DFT results

Compound; System; Functional; Remark; Log10 of the net rate per site in s⁻¹, ignoring competing reactions (150 °C); Log10 of the net rate per site in s⁻¹, ignoring competing reactions (250 °C); Log10 of the net rate per site in s⁻¹, ignoring competing reactions (350 °C)
amorphous SiO₂ with 4.1 OH/nm²; "reaction O-H* + Ru(EtCp)2 → O-Ru(EtCp)* + EtCpH (Ru(EtCp)2 = bis(ethylcyclopentadienyl)ruthenium) at a full inhibitor layer of (dimethylamino)trimethylsilane (bound by SiMe3(NMe2) + H* → SiC3H9* + C2H7N; 2.8 per nm²), 1.45 nm² slab cell, gas phase at 10 Pa"; transition-state theory on HSE06-D3(BJ)//r2SCAN+rVV10; "not checked against measurements; a higher saddle may lie on the way; an unconfirmed saddle; one patch of a glass that a learned potential made; the slab has a lower form; with estimated vibrations"; -49.2; -40.4; -34.4